## Ba6N3Br2Cl [C2/m]
r2SCAN+rVV10 results
field gradient Vzz (Br): 3.98 ×10²¹ V/m²
field gradient's asymmetry (Br): 0.04
quadrupole coupling size (Br): 29.7 MHz
highest NQR line (Br): 14.8 MHz
field gradient Vzz (Cl): 1.98 ×10²¹ V/m²
field gradient's asymmetry (Cl): 0.07

## HfCu4Zn8 [I4/mmm]
DFT-r2SCAN results
field gradient Vzz (Hf): 7.66 ×10²¹ V/m²
field gradient's asymmetry (Hf): 0.00
quadrupole coupling size (Hf): 624 MHz
highest NQR line (Hf): 134 MHz
field gradient Vzz (Cu): 1.75 ×10²¹ V/m²
field gradient's asymmetry (Cu): 1